| crystal | space group | method | distance to the next valence band of its spin [eV] |
|---|---|---|---|
| TlCoZrSe3 | P2_1/m | r2SCAN+rVV10 | 0.00 |